Computed values

LaRh4O8 (R-3m)
functional: DFT (r2SCAN)
absorption cross section per particle volume (C_abs/V) for a small sphere immersed in water, 400 to 700 nm: 4.7 μm²/μm³
absorption cross section per particle volume (C_abs/V) for a small sphere immersed in water, 700 to 1350 nm: 1.7 μm²/μm³